Computed values

## rhombohedral Al<sub>4</sub>Hf<sub>3</sub>C<sub>6</sub> in R-3m, #166, -0.75% biaxial strain in the (0001) plane
PET-OMat-S (machine-learned potential) results
volume per atom: 12 Å3/atom

## ScTi2FeO6 in R3
WC results
remark: doubtful: it includes the strain energy of another functional's geometry
enthalpy of formation: -2.8 eV/atom